HSE06 gives a (110)-oriented surface of barium fluosilicate (BaSiF₆) [Fm3̄m] (film thickness 6.0 Å) a calculated minimum vertical band gap of 7.470 eV.
PBEsol gives a neutral Li interstitial defect (Liᵢ) in NiBa₄O₆ [R3̄c] (supercell size: 44 atoms, reference: pure elements) a formation energy of -0.49 eV.